DFT results

AlB2-type NbB2 (space group P6/mmm), Er substituting for Nb, 1 in 8
functional: DFT-r2SCAN
density of states within about 0.4 eV of the Fermi level: 0.332 states/eV per atom
spin polarisation near the Fermi level: -11.97 %
net spin moment of the cell: 2.509 μB
largest spin moment on one atom: 2.795 μB

Y2ScIn2 (space group P4/mbm)
functional: r²SCAN+D3(BJ)
volume: 27.0 Å³ per atom

GaAlPAs (space group Pmm2)
functional: DFT-r2SCAN
lattice constant a: 3.936 Å
lattice constant b: 3.936 Å
lattice constant c: 5.564 Å

ZnTiN₂ (space group I-42d, No. 122), C_N, substituted fraction x = 1/16
functional: r²SCAN+D3(BJ)-ATM
computed gap between filled and empty levels: 0.555 eV